{"compound": "titanium nickel silicide TiNiSi2", "space_group": "Cmcm", "method": "r²SCAN", "average volume per atom [Å³/atom]": 13.5}